Ni2RuPd (P4/mmm) by r²SCAN -> interband ε2 (0.5 eV) 217, interband ε2 (0.75 eV) 130, interband ε2 (1 eV) 83, interband ε2 (1.25 eV) 58, interband ε2 (1.5 eV) 48, interband ε2 (2 eV) 27
LaRu2PN (Cmcm) by r²SCAN -> interband ε2 (3 eV) 13, interband ε2 (5 eV) 7.7
Sc3NSe (Cmcm) by r²SCAN -> interband ε2 (3 eV) 6.3, interband ε2 (5 eV) 7.3
ZrTiFe2 (P4/mmm) by r²SCAN -> interband ε2 (3 eV) 18, interband ε2 (5 eV) 9.7